Computed values

Compound & Symmetry & Case & Method & Remark & Result \\
\hline
MFM capacitor at 0 V (ferroelectric: tetragonal P4mm PbZr$_{0.5}$Ti$_{0.5}$O$_{3}$ (001), both electrodes: Rh (001)) & - & 17-cation-plane film ending in (Zr,Ti)O$_{2}$, chemically ordered alloy, fcc Rh lattice-matched to the film, atomically abrupt single-domain model & TASK on r2SCAN+rVV10 geometries & the same calculation in HSE06 missed its lab check; the electrode is strained by up to 6.0% & electron SBH at the interface on the tail side of the polarization vector 1.74 eV; E$_{C}$ − E$_{F}$ at the interface that the polarisation points towards 0.63 eV; hole injection barrier at the electrode from which the polarization points away 1.67 eV; p-type Schottky barrier with polarisation pointing towards the interface 2.79 eV \\
amorphous mixed oxide of indium, gallium and zinc in the atomic proportions 2:3:1 & - & Ga atom (bonded to 4 O; 3.50 Å from the defect) at an O vacancy (charge 0; the missing O was bonded to 2 In, 1 Ga and 1 Zn; nearest metals In at 1.9 Å, Ga at 2.2 Å, Zn at 2.4 Å, In at 2.8 Å and Ga at 3.5 Å) & HSE06 on r2SCAN geometries & such values missed their lab check; a learned potential made the glass & gallium-71 quadrupolar coupling C_Q 13.9 MHz \\
m-ZrO$_{2}$ & - & Se substituting for O (SeO), 4-fold Zr-coordinated O site, mean distance 2.21 Å, total magnetic moment 1 μB for q = +5 and 0 μB for q = +4 & HISS & it has rearranged away from the named sites; one charge is never the lowest (negative U); an unsure charge correction; such values missed their lab check & E$_{rel}$ (q = +5, from the q = +4 geometry) 0.94 eV; HR factor, q = +5, starting at the q = +4 geometry 25; effective phonon energy ħΩ in charge state +5, along the +5/+4 configuration coordinate 31 meV; E$_{rel}$ (q = +4, from the q = +5 geometry) 1.05 eV; HR factor, q = +4, starting at the q = +5 geometry 26; effective phonon energy ħΩ in charge state +4, along the +5/+4 configuration coordinate 34 meV \\
cubic ordered AlSb$_{0.125}$As$_{0.875}$ & F$\bar{4}$3m, cubic & Ta substituting for Al (TaAl), ordered alloy, 16e site, 4 As neighbours at a mean 2.48 Å & HSE06 & a charge may not be stable & maximum stable charge state, q$_{max}$ 2 e \\
amorphous mixed oxide of indium, gallium and zinc in the atomic proportions 5:1:3 & - & O atom (bonded to 4 In; 3.77 Å from the defect) at an O vacancy with one H 2.4 Å away (charge -1; as H on metal; the missing O was bonded to 2 In, 1 Ga and 1 Zn; the metals nearest to the vacant site are In at 1.5 Å, In at 1.8 Å, Zn at 2.6 Å, Ga at 2.9 Å and Zn at 3.7 Å) & r²SCAN & not checked against measurements; a learned potential made the glass; it may ionize in a larger cell; metals trap two of the electrons, and in HSE06 such forms are almost never as stable as charge +1; without the cell's charged background, about 0.2 eV higher per unit of positive charge; with the core hole its sign may differ & O 1s XPS binding energy shift (initial-state approximation) referenced to the mean of all O sites in the defect-free film -0.27 eV; O 1s binding energy shift in the initial-state approximation, relative to the same atom without the defect 0.05 eV \\
bixbyite In$_{2}$O$_{3}$ & Ia$\bar{3}$, cubic & Ti substituting for In adjacent to N substituting for O (TiIn–NO), ground-state structure at each charge state q & DD-r2SCAN & not checked against measurements & (+2/0) level relative to the valence band maximum 2.15 eV; pressure coefficient of ε(+2/0) − E$_{V}$ -11 meV/GPa; pressure coefficient of E$_{C}$ − ε(+2/0) 46 meV/GPa \\
baddeleyite-type HfO$_{2}$ & - & Lu substituting for Hf adjacent to In substituting for Hf (LuHf–InHf), total magnetic moment 0 μB for q = 0 and 1 μB for q = -1 & HISS & one charge is never the lowest (negative U); the carrier changes its orbital on the way; one vibration describes it poorly; the host also self-traps holes; from an extrapolated curve; such barriers missed their lab check, and real ones can be far lower & Marcus barrier for hole capture in charge state -1 0.22 eV \\
an O vacancy in amorphous Ga-Zn oxide (Ga:Zn = 5:1) & - & 174-atom sample no. 7 & HISS + transition-state theory with r2SCAN prefactors & a learned potential made the glass; not checked against measurements & activation energy of the defect diffusion coefficient, charge +2, 100–400 °C 1.54 eV; log10 of the Arrhenius prefactor of the diffusivity in cm²/s for charge +2 between 100 and 400 °C -1.0 \\
α-Al2O3 & R-3c & C on Al's site next to Cl on O's site, charge 0, atom: Cl with 1 C at 2.01 Å and 3 Al at 2.18 to 2.37 Å, part of the defect & PBEsol ΔSCF on r2SCAN geometries & such values missed their lab check, which had only other elements & Cl 2p core-level binding energy shift relative to substitutional Cl on the O site in charge state +1 -0.94 eV \\
Cl on O's site in amorphous In-Ga-Zn oxide (In:Ga:Zn = 1:3:6) & - & at an O site originally bonded to In at 2.12 Å, Zn at 2.15 Å, In at 2.29 Å, In at 2.41 Å & r²SCAN & a learned potential made the glass; not checked against measurements; one site in one model; includes a lasting rearrangement of the glass & Fermi level, counted upwards from the conduction band minimum, at which the ion takes two electrons and parts into a neutral O vacancy and a distant ion (charge +1) 0.92 eV \\
hydroxylated anatase TiO$_{2}$(001) surface (4.7 terminal OH/nm²) & - & surface Ti atom (bonded to 4 O, and to 2 F of the adsorbate; 1.7 Å below the adsorbate-free surface's top heavy atom) beside reacted NF3 (split into NO (with O from the slab, with no bond to the surface) and 3 × F (on Ti)), surface coverage 0.78 nm⁻² & HSE06 ΔSCF on r2SCAN+rVV10 geometries & its lab check passed, but had no case like this; the real surface's full reconstruction is left out; its calibration, in a metal, may not carry over; other products may be lower; less sure, as electrons probably drifted into a level that the hole pulls down; less sure for a transition metal in a compound & binding energy E$_{b}$ of the titanium 2p3/2 level with respect to the vacuum level of the surface without adsorbates (calibrated to one measured line) 464.37 eV \\
amorphous InGaZnO$_{4}$ with 6.9 OH/nm² & - & band of the symmetric In-O stretch of OH bonded to In and Zr (mixed with the Zr-O stretch of OH bonded to In and Zr; antisymmetric Zn-O stretch of O bonded to two Zn and Zr; one mode per cell) at the reacting site after the step O-ZrCl3* + H2O → O-ZrCl2(OH)* + HCl (earlier: ZrCl4 binds at O-H and loses Cl as HCl), supercell cross-section 1.2 nm² & r2SCAN+rVV10 & such values missed their lab check in r2SCAN+rVV10; one small patch, and a learned potential made the glass; other bonds also changed, which the equation doesn't show; the product may have lower forms; less sure, as it couples to atoms that were held & harmonic frequency ω 446 cm⁻¹; harmonic frequency ω of the deuterated analog (D for H) 435 cm⁻¹ \\
Si(100)-(2×1), with one Br on each dimer atom & - & one impact of a neutral 25 eV Ar atom, incident along the normal, aimed at a point 0.1 Å from the middle of the widest gap between the top atoms, on a line that passes 1.90 Å from Si 1.2 Å below the top and 0.15 Å from Si 2.5 Å below the top, slab at 0 K, depths below the host's highest atom, negative above it & r2SCAN molecular dynamics & the slab is thin for this impact; one trajectory, not a mean & projectile depth after 568 fs 3.24 Å \\
ordered Hf$_{0.5}$Zr$_{0.5}$O$_{2}$ & Pc, monoclinic & Si substituting for Hf adjacent to N substituting for O (SiHf–NO), polar orthorhombic phase, Hf and Zr in alternate (001) planes, charge +2, spin 1/2, on the O site with 2 Hf and 2 Zr at a mean 2.19 Å, about C1 symmetry, nucleus: O with 1 Hf at 2.05 Å and 2 Zr at 2.05 to 2.13 Å, 2.87 Å from the atom with the most spin & HSE06 & - & isotropic hyperfine parameter a for ¹⁷O -3.22 MHz; A$_{dip}$(¹⁷O) (A∥ = A$_{iso}$ + 2A_dip) -1.25 MHz; e²qQ/h for ¹⁷O 1.16 MHz; quadrupole asymmetry parameter 0.88; net unpaired spin inside the atomic Voronoi polyhedron 0.006 electrons; integrated p spin density inside the atomic PAW sphere 0.005 electrons \\
cubic GaP & F$\bar{4}$3m, cubic & substitutional Cu on the Ga site at the Ga-core 30° Shockley partial, Burgers vector 1/6⟨112⟩, line along ⟨110⟩, glide plane (111), core structure: glide set, with its core atoms paired along the line, one defect per 15.4 Å of line & HSE06 on r2SCAN geometries & not checked against measurements & equilibrium charge state q at the dislocation core for E$_{F}$ = E$_{VBM}$ + E$_{g}$/2 0.00 e; most stable charge state in the bulk with the Fermi level at mid-gap -2 e; charge transition level ε(0/-2) at the dislocation core, relative to the bulk VBM 1.64 eV; bulk defect level (0/-1) above E$_{v}$ 0.22 eV; bulk defect level (-1/-2) above E$_{v}$ 0.80 eV \\
tin substituting for zinc near the interface of amorphous Al$_{2}$O$_{3}$ on amorphous InGaZn$_{4}$O$_{7}$ & - & 0.3 Å from interface 2 in a-Al$_{2}$O$_{3}$, coordinated by 3 O & HSE06 & one site in one model; a metastable level; this method missed its lab check; includes rebonding & vertical defect level above the valence band edge of amorphous InGaZn$_{4}$O$_{7}$, charge state +1 to 0 2.79 eV; Franck-Condon relaxation energy in charge state 0 after the vertical transition from +1 1.10 eV; vertical defect level above the valence band edge of amorphous InGaZn$_{4}$O$_{7}$, charge state 0 to +1 0.56 eV; Franck-Condon relaxation energy in charge state +1 after the vertical transition from 0 1.13 eV; ΔQ (+1/0) 4.0 amu^½ Å \\
additional B atom in a-TaN & - & in a single cell, at the most stable site, nearest Ta atoms at 2.20, 2.28, 2.28, 2.32, 2.36, 2.41 Å & r²SCAN & a most stable site has a host atom moved to another place, and a lower one may have been missed; a learned potential made the glass & B Bader charge -1.68 e; partial atomic volume Ω_B (rough estimate) 6.2 Å³; Δr$_{max}$ over all host atoms (found for N) 3.16 Å \\
aqueous conversion of [Pt(CH2N5)2(H2O)2] (square planar, singlet, ligand bound by 2 ring N) to [Pt(CH2N5)(CH3N5)(OH)(H2O)] (square planar, singlet, ligand bound by 2 ring N, protonated at ring N) & - & balanced by liquid water; ligand, in any protonation state: 5-aminotetrazolate & ωB97M-V/SMD//B3LYP-D4 with no outer waters & not checked against measurements & standard Gibbs energy change (ΔG°, 25 °C) -4.5 kJ mol⁻¹ \\
clean W(110) & - & band of the bend of CH bonded to two C and two W (mixed with the bend of CH bonded to two C and W; C-C stretch of CH bonded to two C and W; the 2nd highest in wavenumber of 5 such; one mode per cell) at the reacting site after the step RuCp2 → Ru(C5H5)* + C5H5*, supercell cross-section 1.1 nm² & PBEsol & such values missed their lab check in r2SCAN+rVV10; the product may have lower forms & harmonic frequency ω 1004 cm⁻¹ \\
aqueous cleavage of the Ge-O bond of GeH2(GeH3)-OH (a cluster model of germanium) by HF with H3O⁺ & - & 3 additional explicit water molecules, 1 M preassociated etchant, associative pathway & LC-ωPBE-D3(BJ)/SMD//B3LYP-D4 & this method missed its lab check; rough, as its top isn't a saddle & Δ‡G at 25 °C (greatest increase from the reactants or any preceding local minimum) 14.3 kJ mol⁻¹; log10 of the reaction rate per bond in 1/s from the Eyring equation at 25 °C with the preassociated etchant complex at 1 M 10.3 \\
clean Pt(111) & - & reaction TiCl3* → TiCl2* + Cl* (further dissociation; following TiCl4 → TiCl3* + Cl*; the grafted Ti is bonded to three Pt of the surface), periodic surface cell, 1.07 nm² & r2SCAN+rVV10 & its electronic state is in doubt & zero-point vibrational energy (ZPVE) correction to the reaction energy 0.00 eV \\
aqueous-phase scission of the aluminum–oxygen bond in AlF$_{2}$(H$_{2}$O)-OAl(OH)$_{2}$(H$_{2}$O) (a molecular model for Al$_{2}$O$_{3}$) by HF & - & explicit solvation by 3 further H2O, 1 mol dm⁻³ etchant, mechanism in which the metal first coordinates the new ligand & ωB97M-V/SMD//B3LYP-D4 & this method missed its lab check; includes the metal's uptake of water; the metal may hold too few waters; forms with a further bridge, which can be much lower, were left out & G(reactant complex) − G(separated reactants) at 25 °C -37.7 kJ mol⁻¹; free energy of the Al–F bond-forming transition state TS1 relative to the isolated reactants at 25 °C -10.0 kJ mol⁻¹; ΔG of the intermediate vs. separated reactants (bond intact, new ligand other than H2O on the metal, 25 °C) -60.5 kJ mol⁻¹; relative free energy of TS2 at 25 °C (Al-O cleavage, separated reactants taken as zero) -22.1 kJ mol⁻¹; G(product complex) − G(separated reactants) at 25 °C -45.2 kJ mol⁻¹ \\
[WF(OH)$_{4}$(H$_{2}$O)]⁻ anion in water & - & octahedral coordination, spin triplet & B3LYP-D4/C-PCM with 12 explicit outer waters & - & ⟨d(W–F)⟩ 2.072 Å; average W–OH bond length 2.018 Å; average W–O$_{w}$ bond distance 2.220 Å; hydrogen-bond number N$_{HB}$ (donor: solute, acceptor: outer waters) 6; n$_{HB}$ accepted from outer-shell waters 7 \\
loss of one O atom from adsorbed HCOOH to the Mo(110) surface, leaving CHOH* and O*, at a CH$_{2}$CHCH$_{2}$ precoverage of 2.7 per nm² & - & cell cross-section 1.12 nm^2 & optB88-vdW//rev-vdW-DF2 & the same calculation in rev-vdW-DF2 missed its lab check on clean surfaces' barriers; an adsorbed state may be short-lived & E$_{TS}$ − E(separately adsorbed products) 1.56 eV \\
hydroxylated wurtzite ZnO(10-10), with 3.0 terminal OH, 3.0 bridging OH and 3.0 H2O per nm² & - & reaction O-H* + MgCp2 → O-Mg(C5H5)* + CpH (first ligand exchange), 1.34 nm² cell & r2SCAN+rVV10 & not checked against measurements & energy change from the separated reactants to the separated products, at the energetically preferred site found -1.30 eV \\
reaction Ru(chd)(CO)3* → Ru(cyclo[CH2CHCHCHCHCH])(CO)3* + H* on Al-terminated RuAl(100) precovered with 16.1 H per nm² & - & 1.61 nm² cell, chd: 1,3-cyclohexadiene & rev-vdW-DF2 & this method missed its lab check on clean surfaces' barriers; any barrier to entering the layer is left out & apparent activation barrier, referenced to the gas-phase reactant -0.86 eV \\
tetragonal CuAl$_{2}$ & I4/mcm, tetragonal & mode I cleavage on (101), C16 structure, cleaved between layers 1.20 Å apart, both surfaces Al-terminated & r²SCAN & not checked against measurements & ideal work of separation to form two surfaces relaxed with (1×1) periodicity 2.45 J m-2; ideal work of separation W$_{sep}$ to create two unrelaxed surfaces 2.58 J m-2; ideal cleavage strength (rigid separation) 17.0 GPa; opening δ at σ$_{max}$ 0.55 Å; unrelaxed cleavage energy per broken bond 0.31 eV \\
orthorhombic TiSi$_{2}$ & Fddd, orthorhombic & vacancy-mediated migration of K, on the Si sublattice, in a pair with one Si vacancy, cell setting with a < b < c & optB86b-vdW on r2SCAN geometries & not checked against measurements; activation energies built on it missed their lab check & migration energy along [1$\bar{1}$0] 1.87 eV; upper bound on the 3D migration barrier 1.87 eV; highest transition-state energy among the impurity hops, referenced to the ground-state impurity–vacancy complex 1.58 eV \\
Zn(C$_{2}$H$_{5}$)$_{2}$ adsorbate on Rh(111) precovered with acetylacetonate (acac) at an areal density of 1.9 nm⁻² & - & 1.57 nm² cell, acac: acetylacetonate & rev-vdW-DF2 & this method missed its lab check on clean surfaces; an adsorbed state may be short-lived; only a state on top of the layer, and a chemisorbed one may have been missed; it may split as it lands & chemisorption or physisorption energy (negative if bound) -0.42 eV \\
Lu-doped ZnO (P63mc, 1.39% of Zn sites substituted, 5.9×10²⁰ cm⁻³) & - & periodic charge-neutral doping, pristine r2SCAN lattice constants, SOC not included & LAK on r2SCAN geometries & the same calculation in HSE06 missed its lab check & calculated Δ(E$_{C}$ − E$_{V}$) of the pristine host with the same density n of jellium-compensated electrons -0.004 eV; optical band gap widening (undoped host, same electron concentration, jellium background) 0.920 eV; conductivity effective mass of the undoped host with an equal electron concentration in jellium 0.398 m₀; unscreened plasma energy E$_{p}$ of the undoped host with an equal conduction-electron density on a uniform positive background 1.43 eV \\
cubic Y$_{2}$O$_{3}$ & Ia$\bar{3}$, cubic & Fe substituting for Y (FeY), on Y bonded to 6 O at 2.28 Å on average, magnetization 4 μB per cell at charge -1 and 3 μB per cell at charge -2, not the lowest-energy form at charge -1 & r²SCAN & a real capture probably passes through an excited state; from an extrapolated curve; such barriers missed their lab check, and real ones can be far lower & non-radiative electron-capture barrier by Marcus theory, starting from charge state -1 0.12 eV \\
non-crystalline In-Zn oxide of metal composition In:Zn = 2:1 & - & In atom (neighbours O at 2.08, 2.12, 2.15 and 2.15 Å; H at 1.85 Å; nearest metal Zn at 3.13 Å; 1.85 Å from the defect) at an O vacancy holding two H (charge 0; as two H on metals; the missing O was bonded to 2 In and 2 Zn; nearest metals Zn at 2.1 Å, In at 2.3 Å, In at 2.5 Å, In at 3.0 Å and Zn at 3.3 Å) & LAK ΔSCF on r2SCAN geometries & not checked against measurements; a learned potential made the glass; includes a lasting rearrangement of the glass & In 3d core-level shift (CLS) from the mean In binding energy in the pristine film -0.03 eV \\